DFT results

an isolated pair of neutral As and Au atoms (lowest electronic state found, head-on collision, by centre-of-mass energy) was studied in scalar-relativistic PBE0 (remark: not checked against measurements), where its turning-point distance for a collision energy of 1 eV equals 1.846 angstrom, its turning-point distance for a collision energy of 3 eV equals 1.765 angstrom, its turning-point distance for a collision energy of 10 eV equals 1.607 angstrom, its turning-point distance for a collision energy of 30 eV equals 1.407 angstrom, its turning-point distance for a collision energy of 100 eV equals 1.158 angstrom and its turning-point distance for a collision energy of 300 eV equals 0.927 angstrom.
Within scalar-relativistic ωB97M-V, a neutral Y atom interacting with a neutral I atom in vacuum (lowest-energy electronic solution found, head-on encounter, energy as E_CM) (remark: not checked against measurements) is found to have a turning-point distance for a collision energy of 1 eV of 2.099 angstrom, a turning-point distance for a collision energy of 3 eV of 2.020 angstrom, a turning-point distance for a collision energy of 10 eV of 1.843 angstrom, a turning-point distance for a collision energy of 30 eV of 1.598 angstrom, a turning-point distance for a collision energy of 100 eV of 1.263 angstrom and a turning-point distance for a collision energy of 300 eV of 0.966 angstrom.
Within scalar-relativistic PBE0, a neutral N atom interacting with a neutral Se atom in vacuum (lowest-energy electronic solution found, head-on encounter, energy as E_CM) (remark: not checked against measurements) is found to have a turning-point distance for a collision energy of 1000 eV of 0.3933 angstrom and a turning-point distance for a collision energy of 3000 eV of 0.2474 angstrom.
Within scalar-relativistic r2SCAN, an isolated pair of neutral Y and Cd atoms (lowest electronic state found, head-on collision, by centre-of-mass energy) (remark: not checked against measurements) is found to have a turning-point distance for a collision energy of 1000 eV of 0.687 angstrom and a turning-point distance for a collision energy of 3000 eV of 0.4841 angstrom.
Within scalar-relativistic LDA, a neutral Kr atom interacting with a neutral Cd atom in vacuum (lowest-energy electronic solution found, head-on encounter, energy as E_CM) (remark: not checked against measurements) is found to have a turning-point distance for a collision energy of 1000 eV of 0.669 angstrom and a turning-point distance for a collision energy of 3000 eV of 0.4728 angstrom.
Within scalar-relativistic r2SCAN, a neutral Fe atom interacting with a neutral Au atom in vacuum (lowest-energy electronic solution found, head-on encounter, energy as E_CM) (remark: not checked against measurements) is found to have a turning-point distance for a collision energy of 1000 eV of 0.651 angstrom and a turning-point distance for a collision energy of 3000 eV of 0.474 angstrom.
a neutral Fe atom interacting with a neutral Pt atom in vacuum (lowest-energy electronic solution found, head-on encounter, energy as E_CM) was studied in scalar-relativistic LDA (remark: not checked against measurements; lacks spin-orbit coupling, which matters here), where its turning-point distance for a collision energy of 1 eV equals 1.633 angstrom, its turning-point distance for a collision energy of 3 eV equals 1.583 angstrom, its turning-point distance for a collision energy of 10 eV equals 1.467 angstrom, its turning-point distance for a collision energy of 30 eV equals 1.293 angstrom and its turning-point distance for a collision energy of 100 eV equals 1.066 angstrom.
Within scalar-relativistic ωB97M-V, a neutral S atom interacting with a neutral Fe atom in vacuum (lowest-energy electronic solution found, head-on encounter, energy as E_CM) (remark: not checked against measurements) is found to have a turning-point distance for a collision energy of 1 eV of 1.558 angstrom, a turning-point distance for a collision energy of 3 eV of 1.497 angstrom, a turning-point distance for a collision energy of 10 eV of 1.342 angstrom, a turning-point distance for a collision energy of 30 eV of 1.137 angstrom, a turning-point distance for a collision energy of 100 eV of 0.885 angstrom and a turning-point distance for a collision energy of 300 eV of 0.687 angstrom.